Simulation summary

[PBEsol] orthorhombic SbB₃N₄ [Amm2, no. 38]: energy of formation = -0.33 eV per atom
[MS0] tetragonal TaIr₂Al₃ [P4/mmm, no. 123] (remark: doubtful: it includes the strain energy of another functional's geometry): energy of formation = -0.76 eV per atom